Computed values

HSE run on ordered Hf0.5Zr0.5O2 (No. 7), Sr(Hf)–W(Hf), an ordered alloy, in its lowest form at each charge (remark: the supercell may bias an open shell's anisotropy; its two charges lie on unlike sites or axes; it may have changed its form; not checked against measurements) finished: (-1/-2) charge transition level above the VBM at +2% biaxial strain in the (001) plane = 3.925 eV